DFT results

formula & symmetry & case & theory & result \\
\hline
CrRuSbO7 & C2221 & - & r²SCAN+U+rVV10 & density 6.02 g/cm³; energy above competing phases 47 meV/atom; states at Fermi level 0.22 per eV per atom \\
As5 La3 Mo1 & P6$_{3}$/m & - & DFT-r2SCAN & density 6.96 g/cm³; energy above competing phases 97 meV/atom; cohesive energy 4.75 eV/atom; states at Fermi level 0.57 per eV per atom \\
Ag6 La1 Ti1 & P3m1 & - & DFT-r2SCAN & density 8.71 g/cm³; energy above competing phases 49 meV/atom; cohesive energy 3.34 eV/atom; states at Fermi level 0.49 per eV per atom \\
B1 Mo3 N5 & Pbam & - & DFT-r2SCAN & density 6.91 g/cm³; energy above competing phases 215 meV/atom; cohesive energy 5.75 eV/atom; states at Fermi level 0.29 per eV per atom \\
Ag1 Ni1 O5 Y2 & Immm & - & r²SCAN+U & density 5.77 g/cm³; energy above competing phases 99 meV/atom \\
MnSnS2 & Pmn21 & - & r²SCAN+rVV10 & density 4.29 g/cm³; energy above competing phases 28 meV/atom; cohesive energy 4.05 eV/atom \\
Ti5Si2O & Pbam & - & DFT-r2SCAN & density 4.61 g/cm³; energy above competing phases 111 meV/atom; cohesive energy 5.61 eV/atom; states at Fermi level 0.58 per eV per atom \\
Mg1 Mo1 O6 Pt1 & Pna2$_{1}$ & - & DFT-r2SCAN & density 6.87 g/cm³; energy above competing phases 147 meV/atom; cohesive energy 5.06 eV/atom \\
Cr2ReO6 & P42/mnm & - & DFT-r2SCAN & density 6.99 g/cm³; energy above competing phases 10 meV/atom; cohesive energy 5.63 eV/atom \\
ThVB4 & Cmmm & - & DFT-r2SCAN & density 8.19 g/cm³; energy above competing phases 0 meV/atom; cohesive energy 6.61 eV/atom; states at Fermi level 0.09 per eV per atom \\
La2SiN2S2 & P21 & - & r²SCAN+rVV10 & density 4.55 g/cm³; energy above competing phases 247 meV/atom; cohesive energy 5.96 eV/atom \\
O1 Sn1 Zn1 & R3m & - & r²SCAN+rVV10 & density 6.65 g/cm³; energy above competing phases 243 meV/atom; cohesive energy 3.53 eV/atom; states at Fermi level 0.19 per eV per atom \\
Ga1 Hf2 O4 & P$\bar{1}$ & - & DFT-r2SCAN & density 9.06 g/cm³; energy above competing phases 95 meV/atom; cohesive energy 7.01 eV/atom; states at Fermi level 0.05 per eV per atom \\
GeBPO5 & C2/c & - & r²SCAN+rVV10 & density 3.13 g/cm³; energy above competing phases 58 meV/atom; cohesive energy 5.71 eV/atom \\
Co1 Fe1 Ir1 Pt1 & P4mm & - & DFT-r2SCAN & density 15.67 g/cm³; energy above competing phases 71 meV/atom; cohesive energy 5.68 eV/atom; states at Fermi level 0.68 per eV per atom \\
Er1 Ni2 O5 Sc1 & P$\bar{1}$ & - & DFT-HSE06 & density 7.14 g/cm³ \\
CdSn2As2 & I41/amd & - & r²SCAN+rVV10 & density 5.61 g/cm³; energy above competing phases 58 meV/atom; cohesive energy 2.96 eV/atom; states at Fermi level 0.21 per eV per atom \\
Cu1 O3 Os1 & I4$_{1}$22 & no spin & r²SCAN+U & density 7.93 g/cm³; states at Fermi level 0.603 per eV per atom \\
LiMg8Mn2ScV3O15 & Cm & - & r²SCAN+U & density 4.25 g/cm³ \\
Hg1 Mn4 Te4 & P4/nmm & - & r²SCAN+rVV10 & density 5.93 g/cm³; energy above competing phases 18 meV/atom; cohesive energy 3.22 eV/atom \\
B4 Co1 Ta3 & P2$_{1}$/m & - & DFT-r2SCAN & density 12.98 g/cm³; energy above competing phases 105 meV/atom; cohesive energy 7.32 eV/atom; states at Fermi level 0.28 per eV per atom \\
Fe1 O6 Sc3 & Ia$\bar{3}$ & - & r²SCAN+U & density 4.12 g/cm³; energy above competing phases 27 meV/atom \\
Mo1 Ni1 O3 & Pnma & - & r²SCAN+U & density 6.37 g/cm³; energy above competing phases 133 meV/atom \\
InZr2SiN5 & C2/c & - & DFT-r2SCAN & density 5.93 g/cm³; energy above competing phases 118 meV/atom; cohesive energy 5.88 eV/atom \\
Fe1 In4 Mg1 O8 & P222$_{1}$ & - & r²SCAN+U & density 6.25 g/cm³; energy above competing phases 34 meV/atom; states at Fermi level 0.04 per eV per atom \\
Be4Al5V3O16 & P21/m & - & r²SCAN+U & density 3.97 g/cm³; energy above competing phases 7 meV/atom \\
B3 Co1 Fe3 & Pnma & - & DFT-r2SCAN & density 7.21 g/cm³; energy above competing phases 27 meV/atom; cohesive energy 5.56 eV/atom; states at Fermi level 0.47 per eV per atom \\
Al1 Mg1 Sb1 & P$\bar{3}$m1 & - & r²SCAN+rVV10 & density 3.86 g/cm³; energy above competing phases 61 meV/atom; cohesive energy 3.05 eV/atom; states at Fermi level 0.13 per eV per atom \\
Ag2 Cu1 O4 Sb1 & C2/m & - & r²SCAN+rVV10 & density 7.44 g/cm³; energy above competing phases 27 meV/atom; cohesive energy 4.00 eV/atom; states at Fermi level 0.04 per eV per atom \\
Ge1 Sr1 W4 & Pmma & - & DFT-r2SCAN & density 11.84 g/cm³; energy above competing phases 107 meV/atom; cohesive energy 6.39 eV/atom; states at Fermi level 0.36 per eV per atom \\
Ba3B17O4 & Pmn21 & - & DFT-r2SCAN & density 4.32 g/cm³; energy above competing phases 14 meV/atom; cohesive energy 6.26 eV/atom \\
YIn4N5 & Pmn21 & - & DFT-r2SCAN & density 6.64 g/cm³; energy above competing phases 33 meV/atom; cohesive energy 4.20 eV/atom; states at Fermi level 0.01 per eV per atom \\